First-principles data

We ran HISS on the vacancy–gallium complex (V_Si–Ga_Si) in 4H-SiC (h-site Si next to h-site Si, N↑ − N↓ equivalent to 1 μB with defect charge 0 and 2 μB with defect charge -1, not the ground-state form but a metastable one at charge -1) (remark: the same atoms are lower as another defect; may be a broken-symmetry spin state; the spin is unsure; the pair isn't bound at some charges; such values missed their lab check) and found that its emission width at 0 K (electron capture at charge 0) is 0.39 eV and its emission width at 0 K (hole capture at charge -1) is 0.34 eV.
We ran HSE on a missing oxygen atom in zircon-type ZrSiO4 (total magnetization (μB): 0 for q = +2, 1 for q = +1) (remark: one charge is never the lowest (negative U)) and found that its mass-weighted displacement ΔQ between the charge states (+2/+1) is 6.52 amu^½ Å and its largest displacement of an atom between the charge states (+2/+1) is 0.85 Å.
When a Ga atom (bonded to 4 O; 3.32 Å from the defect) at interstitial H (charge -1; as H on metal; nearest metals In at 1.8 Å, In at 2.1 Å, In at 3.1 Å, Ga at 3.3 Å and Ga at 3.3 Å) in non-crystalline In-Ga oxide of metal composition In:Ga = 1:1 is calculated with r²SCAN (remark: such values missed their lab check; a learned potential made the glass; usually not the lowest form at this charge; includes a lasting rearrangement of the glass), the quadrupole coupling C_Q of ⁷¹Ga is -8.5 MHz and the field-gradient asymmetry η is 0.70.
When the ligand transfer O* + CF4 → O-CF3* + F*, which hands F to a top Mg atom (originally bonded to 5 O) on clean MgO(100) (1.41 nm² supercell) is calculated with r2SCAN+rVV10, the zero-point correction to the activation barrier (from the adsorbed state) is -0.07 eV, the zero-point correction to the transition-state energy (relative to the separated reactants) is -0.05 eV, the zero-point correction to the adsorption energy before reaction is 0.02 eV and the zero-point correction to the reaction energy (from the separated reactants to the product) is 0.01 eV.
When the reaction Si2H6(g) + H* → Si2H5* + H2(g) (exchange with a surface group; the molecule's Si atom gives one of its own H atoms to the leaving group, and takes the surface's) at a surface Ge atom on hydrogen-passivated germanium (001) surface with 2×1 periodicity (2.56 nm² supercell) is calculated with RPBE//r2SCAN+rVV10 (remark: not checked against measurements), the activation barrier (from the adsorbed state) is 1.93 eV, the transition-state energy (relative to the separated reactants) is 2.29 eV, the reverse barrier (from the adsorbed products) is 2.20 eV and the overall barrier (largest rise from any state to a later one, desorption included) is 2.29 eV.
We ran r2SCAN with semicore states on an O atom (bonded to 3 In and 2 Zn at 2.09 to 2.48 Å) in non-crystalline In–Ga–Zn oxide with [In]:[Ga]:[Zn] = 3:2:1 (quenched structure 5, no defects) (remark: such values missed their lab check; a learned potential made the glass) and found that its quadrupole coupling C_Q of ¹⁷O is -2.87 MHz.
When the lithium–indium complex (Li_Zn–In_Zn) in ZnSe (charge 0, Cs symmetry, local vibrational mode: the 2nd highest of 3) is calculated with PBEsol at r2SCAN's lattice, the harmonic wavenumber (64-site cell, one k-point) is 395 cm-1.
We ran r²SCAN on an O atom (bonded to 1 In and 2 Ga; 3.35 Å from the defect) at an O vacancy (charge +2; the missing O was bonded to 3 Ga; nearest metals Ga at 1.6 Å, Ga at 2.0 Å, Ga at 2.1 Å, In at 2.9 Å and Ga at 3.6 Å) in non-crystalline In-Ga oxide of metal composition In:Ga = 1:5 (remark: not checked against measurements; a learned potential made the glass; without the cell's charged background, about 0.2 eV higher per unit of positive charge; with the core hole its sign may differ) and found that its initial-state O 1s binding-energy shift (relative to its element's mean in the defect-free film) is -0.57 eV and its initial-state O 1s binding-energy shift (relative to the same atom without the defect) is -0.30 eV.